gas-phase dissociation AlEtCl → AlEt + Cl | r²SCAN-D4//ωB97X-D3(BJ) (remark: not checked against measurements) | 0 K bond dissociation energy: 4.00 eV
bare W(110), reaction HfCl4 → HfCl3* + Cl* at a full inhibitor layer of 1-hexene (bound by BuCHCH2 → C6H11* + ½ H2; 3.4 per nm²), less one molecule per cell,, 1.48 nm² cell, gas at 10 Pa | transition-state theory on optB88-vdW//r²SCAN+rVV10 (remark: not checked against measurements; from a constrained structure, not a true saddle; the inhibitors move aside, over an unknown barrier; the top may be a constrained point on the way into the layer; with estimated vibrations) | Arrhenius activation energy at 250 °C, relative to the adsorbed state: 0.27 eV | common logarithm of the forward reaction rate coefficient (per second, from the adsorbed state) at 250 °C: 9.6 | log10 of the reverse rate constant in s⁻¹ at 250 °C: 4.5 | base-10 logarithm of the per-site forward rate in s⁻¹ at 250 °C, assuming no reverse reaction: 3.4
monoclinic hafnia (space group P2₁/c), Hf self-interstitial, μ_tot(q = +1) = 1 μB, μ_tot(q = 0) = 0 μB, q = 0 in a metastable atomic configuration | HSE06 hybrid DFT (remark: the host also self-traps holes; such values missed their lab check) | luminescence band width at 0 K for capture of a hole by the defect with charge 0: 0.45 eV
Sc-doped wurtzite GaN with Sc on 12.5% of cation sites, unstressed, disorder represented by a single Ga₄₂Sc₆N₄₈ quasirandom cell | DFT (PBEsol) (remark: not checked against measurements) | kt^2: 3.1 %
amorphous SiO₂ with 4.1 OH groups/nm², surface Si atom (bonded to 3 O, and to F of the adsorbate; 1.2 Å below the adsorbate-free surface's top heavy atom) beside reacted BF3 (split into BF2 (on O) and F (on Si)), 0.69 nm⁻² coverage | r²SCAN ΔSCF on r²SCAN+rVV10 geometries (remark: its lab check passed, but had no case like this; one small patch, and a learned potential made the glass; the surface is metastable, as it has a lower form; other products may be lower) | binding energy Eb of the silicon 2p3/2 level with respect to the vacuum level of the surface without adsorbates (calibrated to one measured line): 109.65 eV | silicon 2p3/2 core-electron binding energy shift (ΔCEBE) from the same level in the substrate: 0.79 eV | ΔBE_initial(Si 2p3/2) vs. substrate peak: 0.38 eV | relaxation contribution to the Si 2p3/2 chemical shift with respect to the substrate peak: 0.41 eV
reaction Ru(cymene)(chd)* → Ru(cyclo[CH2CHCHCHCHCH])(cymene)* + H* on Ru(0001) precovered with 10.1 H per nm², 1.59 nm² cell, chd: 1,3-cyclohexadiene, cymene: p-cymene | RPBE//rev-vdW-DF2 (remark: the search may have missed a lower arrangement of the layer) | ETS(covered) − ETS(clean), both relative to the gas phase: 0.31 eV
HfZrO4 (space group Pc), interstitial O, polar orthorhombic phase, Hf and Zr in alternate (001) planes, charge 0, on the O site with 2 Zr at 2.04 to 2.16 Å and 1 Hf at 2.13 Å, atom: O with 1 O at 1.46 Å, 2 Hf at 2.09 to 2.74 Å and 2 Zr at 2.17 to 2.84 Å, part of the defect | r2SCAN meta-GGA | QTAIM atomic charge of O in the ground state: -0.70 e
wurtzite beryllia (space group P6₃mc), Mo at an interstitial site | r²SCAN with HSE06 band edges (remark: a lower state may be missing; a further charge may be stable) | lower end of the stable charge-state range: -4 e
Fe–Tc pair (neutral atoms, isolated), lowest electronic state found, relative to the separated-atom limit | scalar-relativistic PBE0 (remark: not checked against measurements) | interaction energy at a separation of 0.25 Å: 11317.7 eV | interaction energy at a separation of 0.3 Å: 7313.3 eV | interaction energy at a separation of 0.35 Å: 4892.7 eV | interaction energy at a separation of 0.4 Å: 3408.5 eV | interaction energy at a separation of 0.45 Å: 2432.1 eV | interaction energy at a separation of 0.5 Å: 1778.6 eV
initially unpassivated copper (110) surface with sulfur adsorbed to an areal density of 5.6 atoms/nm², reaction 1/2 S2(g) → S(surface), periodic surface cell, 0.72 nm² in area | RPBE//r²SCAN+rVV10 (remark: r2SCAN+rVV10 missed its lab check) | average reaction energy from zero to this coverage: -1.92 eV | ΔEr averaged over the coverage interval starting at 2.8 nm⁻² and ending at this coverage: -1.87 eV
hydroxylated ZrO₂(1̄11) in the monoclinic phase, with 4.5 bridging OH/nm², bis(ethylcyclopentadienyl)ruthenium adsorbed on a full inhibitor layer of 3-hexyne (bound by hexyne + H* → C6H11*; 3.0 per nm²), surface cell area 1.33 nm², p = 10 Pa | transition-state theory on r²SCAN+rVV10 (remark: not checked against measurements; with estimated vibrations) | log10 of the equilibrium fractional coverage by the intact molecule at 250 °C, ignoring reactions: -8.7
near-interface N dangling bond with two Si back bonds for Si₃N₄ on polar-oriented GaN, 2.7 Å into the amorphous Si3N4 from interface 1, the Ga face, (0001), of GaN against Si3N4, total charge 0, reaction: N-H + H′2 → N-H′ + HH′ | HSE06 hybrid DFT (remark: one path at one site in one model; the bonds that change differ from those named; an end point may not be fully relaxed; not checked against measurements) | final-state energy relative to the isolated neutral passivated site and gas-phase H₂: 0.89 eV
wurtzite aluminum nitride (space group P6₃mc), H at an interstitial site complexed with a N self-interstitial, lowest formation energy configuration for each q | r2SCAN meta-GGA (remark: not checked against measurements) | P_min (q = 0), lowest principal value of the elastic dipole tensor Pij (P > 0 for expansion): 10.4 eV | P2 (q = 0), elastic dipole tensor eigenvalue with P1 ≤ P2 ≤ P3 (positive for expansion): 16.4 eV | largest eigenvalue of the defect force-dipole tensor at charge 0 (positive when the defect expands the lattice): 19.7 eV
amorphous TaC, NM calculation | r2SCAN meta-GGA (remark: not checked against measurements; a learned potential made the glass) | material density: 13.17 g/cm^3 | density of states at the Fermi level: 0.29 states/(eV atom)
the aqueous cleavage of the Ge-H bond of GeH(SiH3)F-H (a cluster model of SiGe) by water, 3 further explicit waters, in pure water, associative path | PBE0-D3(BJ)/SMD//B3LYP-D4 (remark: this method missed its lab check) | relative Gibbs energy of the pre-reactive complex (25 °C, separated reactants as zero): 19.0 kJ mol⁻¹ | free energy of the adduct intermediate relative to the isolated reactants at 25 °C: 20.8 kJ mol⁻¹ | ΔG‡ of TS2 measured from the separated reactants at 25 °C (Ge–H scission and 4 H transfers): 123.9 kJ mol⁻¹ | free energy of the product complex with respect to the isolated reactants at 25 °C: 7.8 kJ mol⁻¹
gaseous SiOF, name: fluorooxosilicon | binary-encounter-Bethe (BEB) theory on Hartree-Fock orbitals with an ωB97M-V threshold (remark: not checked against measurements) | electron-impact ionisation rate coefficient for Maxwellian electrons at kT = 2 eV: 5.5e-17 m³/s | electron-impact ionisation rate coefficient for Maxwellian electrons at kT = 3 eV: 5.7e-16 m³/s | electron-impact ionisation rate coefficient for Maxwellian electrons at kT = 5 eV: 4.5e-15 m³/s | electron-impact ionisation rate coefficient for Maxwellian electrons at kT = 10 eV: 2.7e-14 m³/s
GaAs (space group F-43m), ordered alloy with Al on 1 of 8 Ga sites, neutral Ga7AlAs8 cell of symmetry F-43m | RPBE | average lattice constant a (per host unit cell): 5.800 Å
zero-bias junction of w-Al₀.₆₇Sc₀.₃₃N(0001) with Ti-terminated TiN(111) on both sides, 8 cation planes thick, ordered alloy with zigzag chains of the rarer cation, rock-salt TiN strained to fit the film, single domain, with 1/3 N added for each outermost cation at its top interface, polarized toward the top interface | r²SCAN+rVV10 (remark: the same calculation in HSE06 missed its lab check; the electrode is strained by up to 5.6%) | φBn at the interface where P points from the electrode into the film: 0.66 eV | EC − EF at the interface that the polarisation points towards: 1.64 eV | p-type Schottky barrier with polarisation pointing away from the interface: 2.70 eV | Φp (P pointing toward the interface): 1.72 eV
surface reaction SiH₃CH₃_ads → CH₃_ads + SiH₃_ads on TaSi₂(101̄2), Si termination | harmonic transition-state theory on optB88-vdW//rev-vdW-DF2 (remark: the same calculation in rev-vdW-DF2 missed its lab check on barriers; only an estimate, as no saddle converged; a reactant or product has no intact minimum; further bonds break past the saddle) | log10 of the reverse rate constant in s⁻¹ at 300 °C, per site at unit coverages: -0.4
H-covered GaN(0001) with a 2×2 N-adatom reconstruction, reaction GaCH3(g) → GaCH3* (adsorption of a growth species), slab model with a 1.05 nm² lateral cell | ωB97M-V//r²SCAN+rVV10 (remark: not checked against measurements; a bond of the slab itself opens) | E_ads (negative for exothermic adsorption): -2.39 eV
amorphous Si₃N₄ surface with 4.3 NH₂ nm⁻² and 4.3 NH nm⁻², GeCl4 adsorbed, 1.16 nm² of surface per supercell | transition-state theory on HSE06-D3(BJ)//r²SCAN+rVV10 (remark: not checked against measurements; includes a surface proton's move; one patch of a glass that a learned potential made; the slab has a lower form) | activation energy of non-dissociative desorption at 250 °C (Arrhenius): 1.20 eV | log10(k_des/s⁻¹) for molecular desorption at 150 °C: 2.6 | log10(k_des/s⁻¹) for molecular desorption at 250 °C: 5.4 | log10(k_des/s⁻¹) for molecular desorption at 350 °C: 7.2 | log10(k_des/s⁻¹) for molecular desorption at 450 °C: 8.5
amorphous Ga2O3, Ga atom (neighbours O at 1.91, 1.98, 2.01, 2.03 and 2.29 Å; nearest metal Ga at 2.81 Å; 1.71 Å from the defect) with the most spin in its sphere at an O vacancy (charge +1; the missing O was bonded to 3 Ga; nearest metals Ga at 1.7 Å, Ga at 2.0 Å, Ga at 2.8 Å, Ga at 3.1 Å and Ga at 3.4 Å) | LAK on r²SCAN geometries (remark: not checked against measurements; a learned potential made the glass; it may ionize in a larger cell; the isotropic part lacks core polarization; this form is never the stable one in HSE06) | ⁶⁹Ga isotropic hyperfine coupling constant: 1672 MHz | smallest-magnitude principal value of the ⁶⁹Ga hyperfine tensor: 1634 MHz | principal ⁶⁹Ga HFCC (middle in magnitude): 1636 MHz | principal ⁶⁹Ga hyperfine coupling constant of largest magnitude: 1747 MHz
the gas-phase dissociative ionization e⁻ + InMe3(OH2) → InMe3⁺ + H2O + 2 e⁻ | CCSD(T)//ωB97X-D3(BJ) (remark: not checked against measurements) | thermochemical threshold at 0 K: 8.48 eV
B19 MoIr (space group Pmma) | r²SCAN + spin-orbit coupling (remark: not checked against measurements; the phonons aren't converged) | ρ₀λ product along a (constant mean free path approximation): 7.47 ×10⁻¹⁶ Ω m² | (ρ₀λ)_b, constant mean free path: 6.31 ×10⁻¹⁶ Ω m² | product of bulk resistivity and electron mean free path for current along c, with constant mean free path: 8.62 ×10⁻¹⁶ Ω m² | orientation-averaged ρ₀λ figure of merit in the constant-mean-free-path approximation: 7.35 ×10⁻¹⁶ Ω m²